Formula, Space group, Theory, Linear birefringence, Optical index n, observed
lithium metatitanate, R-3c, "HSE06, of the electrons alone, at long wavelengths", 0.158, 2.234, -
CuSi₂P₃, Cmc2₁, "HSEsol, of the electrons alone, at long wavelengths", 0.115, 3.331, -
zinc metasilicate, R3c, "r²SCAN, of the electrons alone, at long wavelengths", 0.026, 1.929, ZnSiO3 (amorphous): refractive index 1.65 (at 589 nm)
Na9Be3B10O21(BO3), R3, "r²SCAN, of the electrons alone, at long wavelengths", 0.006, 1.503, -
LiCaMgAlS₄, Pc, "r²SCAN, of the electrons alone, at long wavelengths", 0.028, 1.958, -
BiAsO3, Pna21, "r²SCAN, of the electrons alone, at long wavelengths", 0.104, 2.210, -
Li₅Al₃B₂Te₁₀, P1, "B3LYP, of the electrons alone, at long wavelengths", 0.202, 2.264, -
Li₄Zr₃S₈, R-3m, "r²SCAN, of the electrons alone, at long wavelengths", 0.621, 2.522, -